Calculated properties

| Crystal | Symmetry | System | Functional | Remark | Result |
|---|---|---|---|---|---|
| hydroxylated α-cristobalite SiO₂(101) (single silanols, 4.9 OH/nm²) | - | band of the O-H stretch of weakly hydrogen-bonded OH bonded to Si (the higher in wavenumber of 2 such; 4 modes per cell), in-plane cell area of 1.6 nm² | PBEsol | not checked against measurements | IR intensity per cell from the dynamic dipole normal to the surface 4.5 km/mol |
| AlN(0001), with OH on three in four of the top Al atoms and H2O on the rest | - | Cl atom (bonded to Si; accepting 2 H bonds from O; one of 2 alike) of intact adsorbed SiCl4, coverage 1.00 per nm² | r2SCAN+rVV10 | the slab has an unscreened polarization field; the surface is metastable, as it has a lower form; partly dissociated, with a bond stretched by over 18%; a bond of the surface opens | length of the Cl–Si bond 2.39 Å; shortest d(H···A) of the accepted O–H···A hydrogen bonds 1.89 Å; Δz above the uppermost heavy atom of the adsorbate-free surface 2.1 Å |
| gaseous SiF3(OEt) | - | name: ethoxytrifluorosilane | G0W0@ωB97X-D3(BJ)//ωB97X-D3(BJ) | - | binding energy of occupied level 7 counted down from the HOMO, degenerate levels counted once 16.1 eV; binding energy of occupied level 8 counted down from the HOMO, degenerate levels counted once 16.3 eV; binding energy of occupied level 9 counted down from the HOMO, degenerate levels counted once 16.9 eV; binding energy of occupied level 10 counted down from the HOMO, degenerate levels counted once 17.2 eV; binding energy of occupied level 11 counted down from the HOMO, degenerate levels counted once 18.3 eV; binding energy of occupied level 12 counted down from the HOMO, degenerate levels counted once 18.4 eV |
| Zr | P6₃/mmc | B interstitial (Bᵢ), lowest-energy site, B coordinated by 6 Zr, B from B₂H₆ with H₂ released | r2SCAN | this method missed its lab check on heats of solution | dissolution energy neglecting zero-point vibrations -0.51 eV; ZPE-corrected solution energy -0.85 eV |
| interstitial K in amorphous HfSiO₄ | - | charge q = +1, EF − E_VBM = Eg/2, mean of the per-cell minimum-energy sites | DD-PBE0 on r2SCAN geometries | not checked against measurements; a learned potential made the glass; the glass settled further in some cells | solution energy referenced to the isolated K atom -4.00 eV |
| P/Al(110) (single adatom) | - | - | PBEsol | the same calculation in r2SCAN+rVV10 missed its lab check on barriers | hopping barrier along the easiest diffusion direction 0.743 eV |
| amorphous Al2SiO5 | - | reaction Si-O + H2 → Si-H + H-O of one molecule with one Si-O bond, at one 1.62 Å bond picked as typical, with the attacked Si bonded to 5 O, and the leaving O to 1 Si and 2 Al at angles of 93° and 132° to the bond | transition-state theory on r2SCAN+rVV10 | not checked against measurements; a learned potential made the glass; other bonds change too; rough, as the saddle's unstable mode wasn't resolved; the attacked bond doesn't fully break; no tunnelling or back reaction | base-10 logarithm of the ZPE-inclusive rate prefactor in s⁻¹ at 25 °C 10.9; base-10 logarithm of the ZPE-inclusive rate prefactor in s⁻¹ at 400 °C 11.3; base-10 logarithm of the ZPE-inclusive rate prefactor in s⁻¹ at 900 °C 11.2 |
| Si | - | Zn-Ni pair (Zn_Si–Niᵢ), charge -1, spin 1/2, about Cs symmetry, nucleus: Zn with 4 Si at 2.31 to 2.52 Å and 1 Ni at 2.38 Å, part of the defect, 2.38 Å from the atom with the most spin | HSE06 | - | ⁶⁷Zn electric quadrupole coupling e²qQ/h 32.5 MHz; η 0.60; N↑ − N↓ in the atom's Voronoi cell 0.089 electrons; p-orbital spin population in the atom's PAW sphere 0.038 electrons; d-projected spin magnetization within the atom's PAW sphere -0.002 electrons |
| amorphous In-Zn oxide (In:Zn = 1:5) | - | Zn atom (bonded to 4 O and 1 H; to 4 O without the defect; 1.79 Å from the defect) at an O vacancy with one H 2.3 Å away (charge -1; as H on metal; the missing O was bonded to 1 In and 4 Zn; the metals nearest to the vacant site are Zn at 1.5 Å, Zn at 1.7 Å, Zn at 2.0 Å, Zn at 2.4 Å and In at 2.4 Å) | HSE06 on r2SCAN geometries | such values missed their lab check; a learned potential made the glass; it may ionize in a larger cell; metals trap two of the electrons, and in HSE06 such forms are almost never as stable as charge +1 | ⁶⁷Zn quadrupole coupling C_Q (eQV_zz/h) 16.7 MHz |
| Ge(100)-p(2×2) (clean, buckled dimers) | - | surface Ge atom (bonded to 3 Ge, and to N of the adsorbate; 0.6 Å below the adsorbate-free surface's top heavy atom; one of 2 alike) beside intact adsorbed Zr(NMe2)4, areal coverage of 0.78 per square nanometer | HSE06 ΔSCF on r2SCAN+rVV10 geometries | its lab check passed, but had no case like this; a 3p hole stands in for the 3d one | EB(Ge 3d5/2) (adsorbate-free surface E_vac = 0, calibrated to one experimental line) 34.06 eV; ΔBE(Ge 3d5/2) vs. the substrate peak 0.24 eV |
| HCHO* dissociation to CH₂* and O* on C54-phase TiSi₂(131) with mixed Si/Ti termination (indexed with a < b < c) | - | - | harmonic transition-state theory on rev-vdW-DF2 | this method missed its lab check on barriers | log10 k_fwd (s⁻¹) at 200 °C 5.4; log10 k_fwd (s⁻¹) at 300 °C 6.8; log10 k_fwd (s⁻¹) at 400 °C 7.7; log10 of the reverse rate constant in s⁻¹ at 300 °C, per site at unit coverages -7.5; log10 of the fraction of gas-phase collisions with the surface that lead to reaction at 300 °C 0.0 |
| Ga-Zn-O in the amorphous phase (Ga:Zn at. ratio 5:1) | - | O atom (bonded to 3 Ga; 2.85 Å from the defect) at an O vacancy (charge 0; the missing O was bonded to 3 Ga; nearest metals Ga at 1.5 Å, Ga at 1.5 Å, Ga at 2.0 Å, Ga at 3.2 Å and Zn at 3.3 Å) | LAK on r2SCAN geometries | such values missed their lab check; a learned potential made the glass | ¹⁷O NMR quadrupolar coupling parameter C_Q 5.69 MHz |
| GeSi3 | P-4m2 | Ca on Ge's site, an ordered alloy | DD-RSH-CAM | a charge may not be stable; may be too deep; this method missed its lab check | (2-/-) level's depth below the conduction band minimum 0.12 eV |
| α-Ga2O3 (R-3c) with Al on 3.12% of the Ga sites (1.3×10²¹ cm⁻³) | - | periodic array of neutral dopants, at the undoped r2SCAN lattice, no spin-orbit coupling | TASK on r2SCAN geometries | the same calculation in HSE06 missed its lab check | calculated Eg(doped) − Eg(undoped), taken between host-like band edges 0.034 eV |
| aqueous Ge–Ge hydrolysis of the germanium model cluster GeH₂(GeH₃)–GeH₃ | - | direct pathway with no adduct intermediate, in pure water, 6 extra water molecules treated explicitly | PBE0-D3(BJ)/SMD//B3LYP-D4 | this method missed its lab check; the change with temperature is unreliable; rough, as its top isn't a saddle; ωB97M-V's barriers for Ge and SiGe are far above those from measured etch rates | log₁₀(k_TST/s⁻¹) per bond (pure H₂O, 80 °C) -12.5; log₁₀(k_TST/s⁻¹) per bond (pure H₂O, 160 °C) -9.4 |
| vitreous TiSi₂O₆ | - | reaction Ti-O + NH3 → Ti-NH2 + H-O of one molecule with one Ti-O bond, single reaction site chosen for low E_product, 2.18 Å bond, first shell of attacked Ti: 6 O, of leaving O: 3 Ti, θ at O = 92° and 98° relative to the bond | rev-vdW-DF2 on r2SCAN+rVV10 geometries | the same calculation in r2SCAN+rVV10 missed its lab check on reaction energies; a learned potential made the glass; other bonds change too; the search is unsure in glasses with a metal | E(product) − E(empty glass) − E(free molecule) -0.76 eV |
| Y/H co-substituted polar orthorhombic ZrO₂, Y at 3.12% of the cation sublattice and H at 1.56% of the anion sublattice | - | zero stress, one Zr₃₁YO₆₃H SQS supercell, coherent switching, oxygen moving across the cation planes, Pbcm pathway | HSE06 on r2SCAN+rVV10 geometries | - | calculated band-gap energy (at the transition state) 5.53 eV |
| clean m-HfO₂(001) | - | C atom (bonded to 3 H and Si; one of 3 alike) of intact adsorbed SiMe4, areal coverage of 0.95 per square nanometer | r2SCAN on r2SCAN+rVV10 geometries | the surface is metastable, as it has a lower form | ground-state q_Bader(C) -0.70 e; Bader charge on C in the core-hole state, including the charge of the hole -1.36 e; adsorbate's uptake of Bader electrons in response to core ionisation (overstates the charge transfer) 0.07; spread of the C 1s initial-state shifts across like atoms (highest minus lowest) 0.16 eV |
| SnSe₂ with a parallel MgBr₂ layer on top in AbC CaB stacking | - | stacking order: bottom → top, anions: uppercase, in-plane lattices: strained to match | optB86b-vdW | not checked against measurements; sensitive to the choice of valence shells | total energy referenced to the AbC AbC stacking order 63.49 meV per unit cell; interlayer distance between facing atomic planes 3.813 Å |
| reaction of WO₂Cl₂ with H₂O₂ to form WO₂(OOH)Cl and HCl in the gas phase | - | - | transition-state theory with Eckart tunneling on PW6B95-D3(BJ)//ωB97X-D3(BJ) | the same calculation in ωB97M-V missed its lab check on rates | log10 of the high-pressure-limit rate constant (cm³ molecule⁻¹ s⁻¹) at 100 °C -20.9; log10 of the high-pressure-limit rate constant (cm³ molecule⁻¹ s⁻¹) at 200 °C -19.6; log10 of the high-pressure-limit rate constant (cm³ molecule⁻¹ s⁻¹) at 300 °C -18.7; log10 of the high-pressure-limit rate constant (cm³ molecule⁻¹ s⁻¹) at 400 °C -18.0 |
| transition state for the gas-phase protolysis reaction BCl₃ + CH₃SH → BCl₂SCH₃ + HCl | - | reaction path with 2S+1 = 1 | ωB97X-D3(BJ) | - | r_B–Cl (breaking bond) 2.24 Å; Mayer bond order (MBO) of the B–Cl bond being broken 0.59; r_H–S (breaking bond) 1.65 Å; Mayer bond order (MBO) of the H–S bond being broken 0.43; B-S distance (forming bond) 1.91 Å; Mayer bond order (MBO) of the B–S bond being formed 0.98 |
| bare Re(0001) | - | ordered monolayer of the thiol C12H26S (R-SH → RS* + ½ H2, R = dodecyl), 3.81 molecules per nm², 1 per cell | r2SCAN+rVV10 on rev-vdW-DF2 geometries | not checked against measurements | monolayer formation energy per molecule from the uncoated substrate and the vapor (negative values favorable) -3.30 eV; bare-surface work function Φ0 5.19 eV |
| In-Ga-O in the amorphous phase (In:Ga at. ratio 1:1) | - | O atom (bonded to 2 In and 1 Ga; 2.80 Å from the defect) at interstitial H (charge -1; as H on metal; nearest metals Ga at 1.7 Å, In at 1.8 Å, Ga at 2.7 Å, In at 3.1 Å and Ga at 3.3 Å) | r2SCAN | not checked against measurements; a learned potential made the glass; usually not the lowest form at this charge; includes a lasting rearrangement of the glass; without the cell's charged background, about 0.2 eV higher per unit of positive charge; with the core hole its sign may differ | initial-state O 1s core-level shift (CLS) from the mean O binding energy in the defect-free film -0.26 eV; O 1s BE shift (initial state only, same atom, defective minus pristine) -0.09 eV |
| reaction Al(C₂H₅)₃* → Al(C₂H₅)₂* + C₂H₅* on Al/Cu-terminated θ-CuAl₂(101) | - | - | RPBE//rev-vdW-DF2 | it probably has a faster way to split; no saddle, as the path falls straight to the products | peak energy of the proposed reaction pathway with respect to the adsorbed reactant 0.05 eV; maximum energy along the proposed reaction path, relative to the gas-phase reactant 0.13 eV |